Calculated properties

Calculations on the (100) facet of BaSr<sub>2</sub>O<sub>3</sub> (space group Immm) (film thickness 7.4 Å) with HSE yield an E<sub>vac</sub> − E<sub>VBM</sub> of 3.68 eV.
With mTASK, we obtain for the (010) facet of TiSi<sub>2</sub>C<sub>3</sub> (space group Imm2) (film thickness 9.6 Å) an E<sub>vac</sub> − E<sub>VBM</sub> of 5.46 eV.
Calculations on the (010) facet of wolframite-type magnesium molybdate (film thickness 11.4 Å) with GGA-PBEsol yield an E<sub>vac</sub> − E<sub>VBM</sub> of 6.88 eV.
Calculations on the (010) facet of FeSeS (space group P2<sub>1</sub>/c) (film thickness 13.8 Å) with TASK yield an E<sub>vac</sub> − E<sub>VBM</sub> of 4.66 eV.
With HSE, we obtain for the (11-20) facet of Al<sub>2</sub>NP (space group R3m) (film thickness 8.7 Å) an E<sub>vac</sub> − E<sub>VBM</sub> of 5.44 eV.
With LDA, we obtain for the (110) facet of Pb<sub>2</sub>CdSnTe<sub>4</sub> (space group P4mm) (film thickness 9.5 Å) an E<sub>vac</sub> − E<sub>VBM</sub> of 4.60 eV.
With GGA-PBEsol, we obtain for the (001) facet of ordered In<sub>0.5</sub>GaAl<sub>0.5</sub>S<sub>3</sub> (space group C2/c) (film thickness 12.4 Å) an E<sub>vac</sub> − E<sub>VBM</sub> of 6.36 eV.
Calculations on the (110) surface of Sr2HgAsSb (space group Cmc21) (8.8 Å film) with BEEF-vdW yield an E<sub>vac</sub> − E<sub>VBM</sub> of 3.23 eV.
Calculations on the (11-20) facet of KAsSeO<sub>6</sub> (space group P312) (film thickness 7.3 Å) with MS-B86bl yield an E<sub>vac</sub> − E<sub>VBM</sub> of 7.09 eV.
Calculations on the (100) surface of Ag5F4Br (space group I4/m) (7.8 Å film) with r²SCAN (remark: doubtful: the cells may differ in a second way, such as a distortion that only some of them made, so their differences needn't come from the stated change) yield an E<sub>vac</sub> − E<sub>VBM</sub> of 5.75 eV.
With LDA, we obtain for the (100) facet of ordered GaP<sub>0.4</sub>As<sub>0.4</sub>Sb<sub>0.2</sub> (space group C2) (film thickness 8.9 Å) an E<sub>vac</sub> − E<sub>VBM</sub> of 4.87 eV.
Calculations on the (100) surface of Mg2HgZn2Te5 (space group Imm2) (6.7 Å film) with HISS yield an E<sub>vac</sub> − E<sub>VBM</sub> of 6.07 eV.
Calculations on a sheet of LaH2Cl (space group R-3m) (3 layers) with PBEsol+D3 yield an E<sub>vac</sub> − E<sub>VBM</sub> of 5.87 eV.
With GGA-PBEsol, we obtain for the (11-20) facet of ordered Mg<sub>0.25</sub>Hg<sub>0.75</sub>Te (space group R3m) (film thickness 6.9 Å) an E<sub>vac</sub> − E<sub>VBM</sub> of 5.05 eV.
Calculations on the (001) surface of Ca2RhF8 (space group C2/m) (8.5 Å film) with r²SCAN yield an E<sub>vac</sub> − E<sub>VBM</sub> of 6.44 eV.
Calculations on the (100) facet of LaBS<sub>3</sub> (space group P2<sub>1</sub>/m) (film thickness 20.1 Å) with LDA yield an E<sub>vac</sub> − E<sub>VBM</sub> of 5.74 eV.